When PtS2TeY4 [No. 10] is calculated with r²SCAN, the colour CIELAB (L*) is 59, the colour CIELAB (a*) is 5, the colour CIELAB (b*) is 1 and the colour CIELAB (C*) is 5.
When AgAlY [No. 12] is calculated with r²SCAN, the colour CIELAB (L*) is 77, the colour CIELAB (a*) is 0.00, the colour CIELAB (b*) is 9 and the colour CIELAB (C*) is 9.